DFT results

Compound	Space group	System	Theory	Remark	Result	lab value
C₄H₆O₂	P2₁/c	pressure: 3 GPa	rVV10	-	hole mass (harmonic mean over directions) 3.280 m_e	-
calcium metavanadate	C2/m	under uniaxial strain of -1.5% in the [010] direction, other dimensions fixed	MS0	-	hole mass (harmonic mean over directions) 3.539 m_e	-
Ba₂LaTaO₆	R-3	under uniaxial strain of +1.5% in the [1-100] direction, other dimensions fixed	DFT-HSE06	doubtful	hole mass (harmonic mean over directions) 1.787 m_e	-
C₁₈H₁₀Cl₂O₂S₂	P-1	-	rVV10	-	hole mass (harmonic mean over directions) 5.541 m_e	-
Zn₅S₂SeTe₂	Cm	-	DFT-PBEsol	doubtful	hole mass (harmonic mean over directions) 0.405 m_e	-
AlBN₂	Pmma	-	DFT-r2SCAN	doubtful	hole mass (harmonic mean over directions) 1.907 m_e	-
LaAuSe2	Pc	-	DFT-PBEsol	doubtful	hole mass (harmonic mean over directions) 0.823 m_e	-
Li8SnPbO8	Amm2	-	mBJ	doubtful	hole mass (harmonic mean over directions) 3.402 m_e	-
C18H14O2S2	P-1	at 4 GPa	optB88-vdW	doubtful	hole mass (harmonic mean over directions) 1.118 m_e	-
Ag₅Se₂Cl	C2/m	(001) in-plane biaxial strain of +2.4%, no out-of-plane cell relaxation	DFT-r2SCAN	-	hole mass (harmonic mean over directions) 0.730 m_e; energy relative to the unstrained cell 8.731 meV/atom; mean in-plane stress, positive in tension 2.620 GPa	-
Na4Al4As3P	P1	-	DFT-r2SCAN	-	hole mass (harmonic mean over directions) 0.630 m_e	-
YLuAl₂O₆	P-3m1	under uniaxial strain of +2% in the [1-100] direction, other dimensions fixed	revTPSS	-	hole mass (harmonic mean over directions) 1.186 m_e; energy relative to the unstrained cell -1.313 meV/atom; uniaxial stress, positive in tension 5.356 GPa	-
Mg₃Sn₂ZnO₆	P4mm	-	rev-vdW-DF2	-	hole mass (harmonic mean over directions) 2.143 m_e	-
MoGaF₆	Fm-3m	-	DFT-PBEsol	doubtful	hole mass (harmonic mean over directions) 4.667 m_e	-
CdPb₂ZnO₄	Imm2	pressure: 7.5 GPa	DFT (LDA)	doubtful	hole mass (harmonic mean over directions) 0.548 m_e	-
CS2	P42/mnm	at 2 GPa	MGGAC	doubtful	hole mass (harmonic mean over directions) 0.795 m_e	-
Sr₂ScNbO₆	P4/mcc	-	vdW-DF2	doubtful	hole mass (harmonic mean over directions) 0.833 m_e	-
LiAg3C4N4S4	P1	-	DFT-PBEsol	-	hole mass (harmonic mean over directions) 1.510 m_e	-
C₄H₃As₃	Pc	-	r2SCAN+D3(BJ)	doubtful	hole mass (harmonic mean over directions) 2.889 m_e	-
C16H4Cl4N4	P-1	+1% biaxial strain in the (010) plane, other dimensions held	r2SCAN+D3(BJ)	doubtful	hole mass (harmonic mean over directions) 1.356 m_e	-
cadmium selenide	R-3m	-	TASK	-	hole mass (harmonic mean over directions) 0.512 m_e	CdSe (P63mc): hole mass 0.6 m_e
Ba₂PbMoO₆	C2/m	-	DFT (LDA)	doubtful	hole mass (harmonic mean over directions) 0.376 m_e	-
AuAlS₂	I-42d	-	DFT (LDA)	-	hole mass (harmonic mean over directions) 0.409 m_e	-
C₁₀H₂₄P₂O₄	C2/m	-	r2SCAN+D3(BJ)	doubtful	hole mass (harmonic mean over directions) 2.607 m_e	-
Rb₂KAu₃Bi₂	R-3m	-	DFT-r2SCAN	-	hole mass (harmonic mean over directions) 0.433 m_e	-
C₅H₁₁NO₂	P2₁/c	pressure: 4 GPa	rVV10	doubtful	hole mass (harmonic mean over directions) 3.237 m_e	-
Fr₂KAlCl₆	Fm-3m	-	SCAN	doubtful	hole mass (harmonic mean over directions) 2.522 m_e	-
AuInGeSe₄	I-4	at the lattice parameters of AgInGeSe₄	DFT-PBEsol	-	hole mass (harmonic mean over directions) 0.133 m_e	-
brookite titanium dioxide	-	-	WC	-	hole mass (harmonic mean over directions) 1.489 m_e	TiO2 (anatase, I41/amd): hole mass 0.8 m_e
C₃₈H₄₀Cl₆N₆O₂S₂	P-1	pressure: 1 GPa	rVV10	-	hole mass (harmonic mean over directions) 0.871 m_e	-
Li7TaO6	R3	+3% shear strain between [11-20] and [1-100]	LMBJ	doubtful	hole mass (harmonic mean over directions) 1.924 m_e	-
HfZr2PtSe8	C2/m	-	r2SCAN+D3(BJ)	-	hole mass (harmonic mean over directions) 0.321 m_e; energy relative to the P2/m order 33.36 meV/atom	-